crystal; system; theory; remark; result
amorphous HfO2 with 6.7 OH per nm²; "trichloro(cyclopentadienyl)hafnium adsorbed on a full inhibitor layer of aniline (bound by aniline + OH* → C6H6N* + H2O; 4.2 per nm²), less one molecule per cell,, 1.19 nm² cell, gas at 10 Pa"; transition-state theory on optB88-vdW//r2SCAN+rVV10; "not checked against measurements; one patch of a glass that a learned potential made; with estimated vibrations"; common logarithm of the fraction of sites occupied by the intact molecule at equilibrium at 250 °C, disregarding reactions -5.6
bare TiN(100) surface; "reaction C4H4N* + H2 → pyrrole + H* at a full inhibitor layer of pyrrole (bound by pyrrole → C4H4N* + ½ H2; 3.9 per nm²), 1.78 nm² of surface per supercell"; rev-vdW-DF2//r2SCAN+rVV10; r2SCAN+rVV10 missed its lab check on layers' densities and losses; "reaction energy from the separated reactants to the adsorbed products 0.25 eV; net reaction energy with reactants and products at infinite separation 0.96 eV; energy of desorption of the volatile product 0.70 eV"
alpha-cristobalite SiO2(101) with 4.9 surface hydroxyls per nm² present as single silanols; reaction O-H* + RuCp2 → O-Ru(C5H5)* + CpH (RuCp2 = bis(cyclopentadienyl)ruthenium), 1.63 nm² surface unit cell, gas-phase pressure of 10 Pa; transition-state theory on HSE06-D3(BJ)//r2SCAN+rVV10; "r2SCAN+rVV10 missed its lab check on sticking probabilities; the product can fall back, so it assumes a further step that takes 1 s"; "lg(r_net / s⁻¹) per site, competing pathways excluded, T = 150 °C -20.8; lg(r_net / s⁻¹) per site, competing pathways excluded, T = 250 °C -15.9; lg(r_net / s⁻¹) per site, competing pathways excluded, T = 350 °C -12.5; lg(r_net / s⁻¹) per site, competing pathways excluded, T = 450 °C -10.1"